Simulation summary

Formula  Symmetry  Functional  Bulk modulus B$_0$ [GPa]
Au$_2$N$_4$Ti$_5$  R$\bar{3}$m  r2SCAN meta-GGA  217
AlBeLiSe$_4$Zn  Pc  r2SCAN+rVV10  57